| compound | space group | system | method | diffusion barrier of technetium vacancies along the easiest route, computed with a machine-learning force field (MLFF) [eV] |
|---|---|---|---|---|
| HoTcAl | #74 | ion: Tc, by: vacancy, directions: 1 | a learned potential (on structures that it relaxed and DFT didn't) | 1.33 |